Crystal, Symmetry, Functional, Result
CsSmS2, "R-3m, #166", r²SCAN+rVV10, Cs 5p electron count per atom (filled states) 6.0; VBM-referenced center of mass of the occupied Cs 5p partial DOS -7.85 eV; Sm 5d electron count per atom (filled states) 1.8; S 3p electron count per atom (filled states) 4.9; VBM-referenced center of mass of the occupied S 3p partial DOS -1.26 eV
lithium aluminium chloride, "P21/c, #14", r2SCAN meta-GGA, Al 3p electron count per atom (filled states) 1.5; Cl 3p electron count per atom (filled states) 5.5; VBM-referenced center of mass of the occupied Cl 3p partial DOS -1.25 eV